Calculated properties

[r2SCAN+U] orthorhombic ErMnO3, calculated at 600 K: frequency below which heat is carried (50%) = 66 cm-1, frequency below which heat is carried (90%) = 430 cm-1
[r²SCAN] LiO2Tb (Pnma), calculated at 300 K: frequency below which heat is carried (50%) = 53 cm-1, frequency below which heat is carried (90%) = 156 cm-1
[r2SCAN+U] Ba2CoLa2O12Te2 (R-3), calculated at 600 K: frequency below which heat is carried (50%) = 51 cm-1, frequency below which heat is carried (90%) = 168 cm-1
[r2SCAN+rVV10] BaInP (Pnma), at 300 K: frequency below which heat is carried (50%) = 37 cm-1, frequency below which heat is carried (90%) = 93 cm-1
[r²SCAN] Cu2GeMnS4 (I-42m), calculated at 600 K: frequency below which heat is carried (50%) = 41 cm-1, frequency below which heat is carried (90%) = 73 cm-1
[r²SCAN] BaNi2S4 (P2_1/m), calculated at 600 K: frequency below which heat is carried (50%) = 48 cm-1, frequency below which heat is carried (90%) = 169 cm-1
[r²SCAN] pyrochlore O7Sm2Sn2, calculated at 600 K: frequency below which heat is carried (50%) = 51 cm-1, frequency below which heat is carried (90%) = 208 cm-1
[r2SCAN+rVV10] As3Cs6In (P2_1/m), calculated at 300 K: frequency below which heat is carried (50%) = 20 cm-1, frequency below which heat is carried (90%) = 78 cm-1
[r2SCAN+U] CrO2Sn (P6_3/mmc), calculated at 600 K: frequency below which heat is carried (50%) = 129 cm-1, frequency below which heat is carried (90%) = 300 cm-1
[r²SCAN] hexagonal O3Pm2, calculated at 600 K: frequency below which heat is carried (50%) = 70 cm-1, frequency below which heat is carried (90%) = 351 cm-1
[r²SCAN] beta-CeOPZn, calculated at 600 K: frequency below which heat is carried (50%) = 48 cm-1, frequency below which heat is carried (90%) = 114 cm-1
[r²SCAN] triclinic CuO4W, calculated at 300 K: frequency below which heat is carried (50%) = 62 cm-1, frequency below which heat is carried (90%) = 257 cm-1
[r²SCAN] Bi2CuPtO6 (P21/c), at 300 K: frequency below which heat is carried (50%) = 42 cm-1, frequency below which heat is carried (90%) = 127 cm-1
[r2SCAN+rVV10] BiScSe3 (P21/m), at 600 K: frequency below which heat is carried (50%) = 27 cm-1, frequency below which heat is carried (90%) = 113 cm-1
[r2SCAN+rVV10] Cs2Gd6N2Te7 (C2/m), calculated at 600 K: frequency below which heat is carried (50%) = 28 cm-1, frequency below which heat is carried (90%) = 174 cm-1
[r2SCAN+U] Mo3O8Zn2 (P6_3mc), calculated at 300 K: frequency below which heat is carried (50%) = 70 cm-1, frequency below which heat is carried (90%) = 127 cm-1